Simulation summary

When a nearest-neighbor S_O–Zr_Si pair in low quartz (SiO₂) (charge -1, spin 1/2, about C1 symmetry) is calculated with HSE06, the total spin population on the O atoms is 0.23 electrons, the total spin population on the S atoms is 0.06 electrons, the total spin population on the Si atoms is 0.07 electrons and the total spin population on the Zr atoms is 0.65 electrons.